- monoclinic Rb3HoY2Te6 (C2/m, no. 12): HSE06 (remark: 4f levels left out) computed least direct gap 2.66 eV, computed band gap with spin-orbit coupling 1.70 eV, computed least direct gap with spin-orbit coupling 2.54 eV
- Ni(UO2)2(AsO4)2·12H2O (P-1): HSE06 computed least direct gap 4.22 eV, computed band gap with spin-orbit coupling 4.07 eV
- monoclinic Cs2CaThTe4 (P2/m, no. 10): HSE06 computed least direct gap 1.94 eV, computed band gap with spin-orbit coupling 1.69 eV, computed least direct gap with spin-orbit coupling 1.69 eV
- monoclinic RbLaSiSe4 (P2_1, no. 4): HSE06 computed least direct gap 3.17 eV, computed band gap with spin-orbit coupling 2.99 eV
- rhombohedral Pb3VBr8 (R-3m, no. 166): r2SCAN+U+rVV10 computed least direct gap 2.27 eV, computed band gap with spin-orbit coupling 1.81 eV
- trigonal EuNiAtO6 (P312, no. 149): HSE06 computed least direct gap 2.05 eV
- triclinic AgMoF6 (P-1, no. 2): HSE06 computed least direct gap 1.99 eV
- tetragonal Cs2TaBr2Cl4 (I4/mmm, no. 139): HSE06 computed least direct gap 1.19 eV
- SrAgHg2F8 (I-4m2): HSE06 computed least direct gap 1.67 eV
- monoclinic lanthanum indate (P2_1/m, no. 11): HSE06 computed least direct gap 4.21 eV, computed band gap with spin-orbit coupling 3.82 eV
- Hg3PuTe2F6 (C2/m): HSE06 computed least direct gap 2.38 eV
- C7H4CuNS2 (I-4): HSE06 computed least direct gap 3.28 eV, computed band gap with spin-orbit coupling 3.25 eV